Simulation summary

DFT-r2SCAN predicts that rhombohedral Mg₂Cu₃Ge (space group R3̄m) has a resistivity ρ at 300 K of 8.2 uOhm cm. DFT-PBEsol predicts that rhombohedral Ca₂Pt₃Rh (space group R3̄m) has a resistivity ρ at 300 K of 15.7 uOhm cm. DFT-PBEsol gives tetragonal ScLaRu₂Sn₂ (space group P4mm) a resistivity ρ at 300 K of 55.7 uOhm cm. DFT-PBEsol predicts that trigonal Ta₂Nb₃VC₃ (space group P3m1) has a resistivity ρ at 300 K of 36.6 uOhm cm.